Simulation summary

Boltzmann transport at a constant relaxation time (r²SCAN's bands fitted to HSE06's, with spin-orbit coupling) predicts that titanite-type CaGe2O5 (C2/c, monoclinic) has a doping-optimized n-type power factor at 600 K for a 10 fs scattering time of 6.9 μW/(cm K²), a best-axis power factor S²σ at optimal electron doping at 600 K for a relaxation time of 10 fs of 7.2 μW/(cm K²), a (S²σ)_max for hole doping (CRTA, τ = 10 fs, T = 600 K) of 25.3 μW/(cm K²), a peak thermoelectric power factor (PF) for holes along the most favourable axis at 600 K with a constant relaxation time of 10 fs of 36.0 μW/(cm K²), a m*_cond (p = 10²¹ cm⁻³, T = 600 K) of 4.08 mₑ and a S (p-type, 10²¹ cm⁻³, 600 K, constant τ) of 192 μV/K.
Boltzmann transport at a constant relaxation time (r²SCAN's bands fitted to HSE06's, with spin-orbit coupling) predicts that OsGa2 (I4/mmm, tetragonal) has a doping-optimized n-type power factor at 600 K for a 10 fs scattering time of 48.2 μW/(cm K²), a best-axis power factor S²σ at optimal electron doping at 600 K for a relaxation time of 10 fs of 67.8 μW/(cm K²), a (S²σ)_max for hole doping (CRTA, τ = 10 fs, T = 600 K) of 20.7 μW/(cm K²), a peak thermoelectric power factor (PF) for holes along the most favourable axis at 600 K with a constant relaxation time of 10 fs of 29.2 μW/(cm K²), an undoped Seebeck coefficient at 600 K of 221 μV/K and an n-type conductivity mass at 600 K and a doping level of 10²⁰ cm⁻³ of 0.54 mₑ.